Computed values

the aqueous half-reaction [RuO2F2(H2O)] + H2O + 2 H⁺ + 2 e⁻ ⇌ [RuF2(OH)2(H2O)2]
functional: r2SCAN-D4/SMD//B3LYP-D4 with no outer waters
remark: the same calculation in ωB97M-V/SMD missed its lab check; the method's mean absolute error on like measurements is 0.26 V
standard half-cell reduction potential versus SHE: 0.96 V

bare Mo(110) slab, MoCl5 adsorbed on a full inhibitor layer of hexanethiol (bound by HexSH → C6H13* + S* + ½ H2; 2.6 per nm²), lateral cell area: 1.54 nm²
functional: transition-state theory on r2SCAN+rVV10
remark: not checked against measurements; the adsorbed precursor is ionized, so this holds only at about one per cell; with estimated vibrations
molecular desorption activation energy from the local Arrhenius slope at 400 °C: 1.87 eV
log10 A (s⁻¹), molecular desorption, 400 °C: 16.8
decadic logarithm of the molecular desorption rate constant in s⁻¹ at 250 °C: -1.2
decadic logarithm of the molecular desorption rate constant in s⁻¹ at 400 °C: 2.9
decadic logarithm of the molecular desorption rate constant in s⁻¹ at 550 °C: 5.4

the reaction CH3CH2CH2* → CH3CH2CH* + H* on Si-terminated C54-TiSi2(111)
functional: rev-vdW-DF2
remark: not checked against measurements
ΔE of reaction with adsorbates at infinite separation: 0.34 eV

H interstitial in amorphous In-Ga-Zn-O (In:Ga:Zn = 2:1:2), 161-atom model no. 1
functional: r²SCAN
remark: a learned potential made the glass; not checked against measurements; the RPA puts such levels lower in energy
position of the (+1/-1) defect level below the bottom of the conduction band (energetically most favourable site for each charge, hydride centres only at -1): -1.23 eV